α-cristobalite SiO2(101) with single silanols (one OH per surface Si) at 4.9 per nm², reaction O-AlMe2* + H2O + H2O → O-AlMe(OH)* + CH4 + H2O (co-reactant's ligand exchange; following O-H* + AlMe3 → O-AlMe2* + CH4; the grafted Al is bonded to one O and one OH of the surface), A = 1.63 nm² per surface cell; RPBE//r²SCAN+rVV10 (remark: not checked against measurements; other bonds change too); energy of co-adsorbing both molecules ahead of reaction (negative when bound) -0.57 eV
H-covered Si(111) with one adatom bound to each topmost Si, etch step (*Si)SiHCl2 + HF(g) + H2O(g) → *SiH + H2O(g) + SiHCl2F(g) (HF breaking the last Si-Si back bond, with H2O as the proton's relay), simulation cell of 1.15 nm²; RPBE//r²SCAN+rVV10 (remark: not checked against measurements); simultaneous adsorption energy of both reactant molecules (below zero when bound) -0.28 eV; ΔE (separated reactants → separated products) -1.41 eV; reaction energy ΔE_r (free reactants to adsorbed products, desorption excluded) -1.25 eV; energy cost of releasing both volatile products from the surface into the gas phase -0.16 eV
aminated monoclinic HfO2(001) with bridging NH2 and OH densities of 3.8 and 3.8 nm⁻², etch step *Hf + *OH + HF(g) + NH3(g) → *Hf-F + H2O(g) + NH3(g) (HF turning OH into H2O, with NH3 as the proton's relay), surface area of 1.06 nm² per cell; r²SCAN+rVV10 (remark: not checked against measurements; the surface is metastable, as it has a lower form); joint adsorption energy of both molecules prior to reaction, with negative values for bound states -1.84 eV
H-covered Ge(111) with one adatom bound to each topmost Ge, etch step (*Ge)3GeH + H2O(g) + NH3(g) → (*Ge)3Ge(OH) + H2(g) + NH3(g) (H2O replacing H, with NH3 as the proton's relay), simulation cell of 1.25 nm²; HSE06-D3(BJ)//r²SCAN+rVV10 (remark: not checked against measurements); simultaneous adsorption energy of both reactant molecules (below zero when bound) -0.55 eV; ΔE (separated reactants → separated products) 0.11 eV; reaction energy ΔE_r (free reactants to adsorbed products, desorption excluded) -0.20 eV; energy cost of releasing both volatile products from the surface into the gas phase 0.31 eV